rev-vdW-DF2 run on splitting of adsorbed RhF into rhodium and fluorine adatoms on the (111) face of rhodium already covered with 11.9 zinc atoms per square nanometer, 1.01 nm² cell finished: Rh-F distance in the transition state (breaking bond) = 2.76 Å, magnitude of the transition state's imaginary frequency (rigid slab) = 58 cm-1, net Bader charge on the adsorbate in the transition state = -0.94 e, zero-point correction to the forward barrier = -0.01 eV